1. non-crystalline SiO2 carrying 4.1 OH per nm² of surface, C atom (in C4H12NSi; bonded to 2 H, N and C; one of 2 alike) of the adsorbed product of the step O-H* + SiH2(NEt2)2 → O-SiH2(NEt2)* + HNEt2, adsorbed at a surface density of 0.69 × 10¹⁴ per cm²: PBEsol ΔSCF on r²SCAN+rVV10 geometries (remark: not checked against measurements; one small patch, and a learned potential made the glass; the surface is metastable, as it has a lower form; the product may have lower forms) core-level C 1s binding-energy shift (relative to C bonded to 2 H, N and C in gaseous SiH2(NEt2)2) -0.10 eV